Computed values

compound & space group & system & method & remark & result \\
\hline
RbLaS2(0001) covered by NdGa2(0001) & - & - & r2SCAN+rVV10 with HSE06 band edges & this method failed a lab check: a barrier's change between two metals on one substrate; 4f levels left out & barrier height ΦBn -0.0538 eV; barrier height ΦBp 3.48 eV \\
LaOS(201) covered by Ag(100) & - & - & r2SCAN+rVV10 with HSE06 band edges & this method failed a lab check: a barrier's change between two metals on one substrate & barrier height ΦBn 1.26 eV; barrier height ΦBp 1.26 eV \\
junction between Al0.875Ga0.125P0.0625Sb0.9375 and In0.25Al0.75As0.375Sb0.625, strained to InAs (001) & - & - & HSE06+SOC & - & conduction band lineup (In0.25Al0.75As0.375Sb0.625 measured from Al0.875Ga0.125P0.0625Sb0.9375) -0.0825 eV; valence band lineup (Al0.875Ga0.125P0.0625Sb0.9375 measured from In0.25Al0.75As0.375Sb0.625) 0.107 eV; theoretical bandgap of Al0.875Ga0.125P0.0625Sb0.9375 1.41 eV; theoretical bandgap of In0.25Al0.75As0.375Sb0.625 1.44 eV \\
KLuS2(0001)/Ta3N5(001) junction & - & - & r2SCAN+rVV10 with HSE06 band edges & - & valence band lineup (KLuS2 measured from Ta3N5) 0.112 eV; conduction band lineup (KLuS2 measured from Ta3N5) 1.16 eV \\
ScPt(110)/AgCoO2(10-12) interface & - & - & r2SCAN+rVV10 & - & shortest film–substrate distance 1.97 Å; dipole potential step across the interface -0.528 eV \\
iron germanide & #123 & partner: MgO(001), face: (0 0 1) & r2SCAN & - & work of adhesion to MgO(001) (r2SCAN) 0.40 J/m² \\
LaN(100)/rhombohedral MoS2(0001) junction & - & - & r2SCAN+rVV10 with HSE06 band edges & - & valence band lineup (LaN measured from MoS2) 0.565 eV; conduction band lineup (LaN measured from MoS2) -0.204 eV \\
ZnO(0001)A/HfSe2(0001) interface & - & - & r2SCAN+rVV10 & - & work of separation 1.14 J/m²; shortest film–substrate distance 1.83 Å; dipole potential step across the interface -0.554 eV \\
TaSi2(0001)/PdCoO2(01-15) interface & - & - & r2SCAN+rVV10 & - & work of separation 3.89 J/m²; shortest film–substrate distance 1.75 Å; work function of TaSi2 minus that of PdCoO2 0.0359 eV \\
SrSb2O6(11-20)/InSe(0001) (P-6m2) interface & - & - & r2SCAN+rVV10 & - & work of separation 0.276 J/m²; shortest film–substrate distance 2.86 Å; dipole potential step across the interface 0.282 eV \\
Cr(110) on W-ended WC(0001) (tungsten carbide structure) & - & - & r2SCAN+rVV10 & - & work of separation 4.89 J/m²; metal–substrate work of adhesion Wa (not exceeding 2σ_metal) 4.89 J/m²; contact angle (CA) 55.8 °; equilibrium interfacial distance d0 2.32 Å \\
YAg(111)/InSe(0001) (P63/mmc) interface, coincidence cell 2 & - & - & r2SCAN+rVV10 & - & shortest film–substrate distance 2.61 Å; dipole potential step across the interface -2.77 eV \\
P-4m2 InGaSb2(100) [zincblende (110)] on I-42d SiO2(001) & - & - & r2SCAN+rVV10 & - & shortest film–substrate distance 2.03 Å \\
SiGe(110)/PbTe(110) junction & - & - & r2SCAN+rVV10 with HSE06 band edges & - & valence band lineup (SiGe measured from PbTe) 0.209 eV; conduction band lineup (SiGe measured from PbTe) 0.831 eV \\
R-3m NaHoS2(10-14) on Fd-3m Co3O4(100) & - & - & r2SCAN+rVV10 & - & work of separation 1.81 J/m²; shortest film–substrate distance 2.11 Å; dipole potential step across the interface -1.20 eV \\
AlO0.6N0.6/GaN interface & - & - & r2SCAN & a learned potential made the glass & mass density of the insulator 2.86 g cm⁻³; high-frequency dielectric constant of the insulator 3.42 \\